Computed values

Formula & Symmetry & Case & Method & Volume [Å³/atom] \\
\hline
Sn3Ge5 & P-43m & - & SCAN & 27.1 \\
A15 BiNb$_3$ & - & - & PET-OMAD-S (machine-learned potential) & 18.7 \\
In5GaAs4Sb2 & C222 & - & r²SCAN & 29.6 \\
monoclinic Ga$_2$SeTe$_2$ & Cc, no. 9 & -0.5% (010) biaxial strain & PBEsol & 28.7 \\
α-VBiPbO$_5$ & - & under 10 GPa & r²SCAN & 13.4 \\
tetragonal Sr$_2$As & I4/mmm, no. 139 & - & GAM & 35.2 \\
monoclinic AlAgSeTe & Cc, no. 9 & - & LDA & 26.0 \\
monoclinic AuAgPt$_2$ & P2/m, no. 10 & - & EAM (force field) & 15.6 \\